Ga$_2$Mg$_5$Ba [Immm, No. 71]
functional: DFT-PBEsol
formation energy: -0.2 eV/atom

ZnGePAs [Cc, No. 9]
functional: DFT-PBEsol
formation energy: -0.2 eV/atom

Ti5RhCo4 [P4/mmm]
functional: DFT-PBEsol
formation energy: -0.5 eV/atom

BaAg5Zn2 [Immm]
functional: PET-OMAD-S (machine-learned potential)
formation energy: -0.1 eV/atom

VCdI4 [C2/m]
functional: MACE-MPA-0+D3(BJ) (machine-learned potential)
formation energy: -0.8 eV/atom

CoAuK$_2$O$_4$ [Amm2, No. 38]
functional: DFT-r2SCAN
formation energy: -1.2 eV/atom

Zn$_4$Cd$_2$S$_2$TeSe$_3$ [Cm, No. 8]
functional: PET-MAD-S 1.6 (machine-learned potential)
formation energy: -0.8 eV/atom

CaO$_2$ [Pna2$_1$, No. 33]
functional: TM
remark: doubtful: it includes the strain energy of another functional's geometry
formation energy: -2.1 eV/atom
measured: CaO2 (I4/mmm): formation enthalpy = -2.277 eV/atom

Zn$_4$CdMgO$_6$ [Cmmm, No. 65]
functional: DFT-PBEsol
remark: doubtful: it relaxed to a cell whose proportions differ from the given one's by over 8%
formation energy: -1.5 eV/atom

Al2Se5 [C2/m], sheet, 1 layer
functional: DFT-r2SCAN
remark: doubtful: it includes the strain energy of another functional's geometry
formation energy: -0.7 eV/atom

Zn$_5$MgSTe$_4$Se [Pm, No. 6]
functional: DFT-r2SCAN
formation energy: -0.7 eV/atom

Ga$_3$Na$_2$KTe$_6$ [C2/m, No. 12]
functional: DFT-PBEsol
formation energy: -0.5 eV/atom